DFT results

With PBEsol, we obtain for CaCl8SrZn2 [I-4] (+3.6% shear deformation between [001] and [110]) (remark: without LO-TO splitting) a highest phonon wavenumber at q = 0 (without LO–TO splitting) of 291 cm^-1.

With BEEF-vdW, we obtain for Ba2MgO3 [Immm] (remark: without LO-TO splitting) a highest phonon wavenumber at q = 0 (without LO–TO splitting) of 403 cm^-1.

With Hartree-Fock, we obtain for LiNiScSi [F-43m] (+1.2% (001) biaxial strain) (remark: without LO-TO splitting) a highest phonon wavenumber at q = 0 (without LO–TO splitting) of 430 cm^-1.

Calculations on Po2SSeZn4 [I-4] (under uniaxial strain of +3% in the [110] direction) with PET-MAD-S 1.6 (machine-learned potential) (remark: without LO-TO splitting) yield a highest phonon wavenumber at q = 0 (without LO–TO splitting) of 267 cm^-1.

With SevenNet-l3i5 (machine-learned potential), we obtain for Lu2NiZn [Amm2] (remark: without LO-TO splitting) a highest phonon wavenumber at q = 0 (without LO–TO splitting) of 165 cm^-1.

Calculations on In4S5Te [C2/m] with r2SCAN (remark: without LO-TO splitting) yield a highest phonon wavenumber at q = 0 (without LO–TO splitting) of 337 cm^-1.

With HSE06+D3(BJ), we obtain for CrIrTe [Cmcm] (remark: without LO-TO splitting) a highest phonon wavenumber at q = 0 (without LO–TO splitting) of 381 cm^-1.

With MACE-MPA-0 (machine-learned potential), we obtain for ScZrCuZn [P4mm] (remark: without LO-TO splitting) a highest phonon wavenumber at q = 0 (without LO–TO splitting) of 176 cm^-1.

Calculations on CaInZn3 [I4mm] (lattice parameters set to BaZn3In values) with r2SCAN (remark: without LO-TO splitting) yield a highest phonon wavenumber at q = 0 (without LO–TO splitting) of 146 cm^-1.

Calculations on CdMg2Ti [P4/mmm] with HSE06 (remark: not the ground state; without LO-TO splitting) yield a highest phonon wavenumber at q = 0 (without LO–TO splitting) of 270 cm^-1.

With PET-OMat-S (machine-learned potential), we obtain for InMg2Ru3 [Cmmm] (remark: without LO-TO splitting) a highest phonon wavenumber at q = 0 (without LO–TO splitting) of 326 cm^-1.

With r2SCAN, we obtain for As6In7P [R3m] (under uniaxial strain of +1% in the [11-20] direction) (remark: without LO-TO splitting) a highest phonon wavenumber at q = 0 (without LO–TO splitting) of 315 cm^-1.